DFT results

| Formula | Symmetry | Method | Total magnetic moment per atom [μ_B/atom] |
|---|---|---|---|
| NaInTe2 | Ibam | r2SCAN | 0.00 |
| PbNb12Se16 | P-1 | r2SCAN+rVV10 | 0.00 |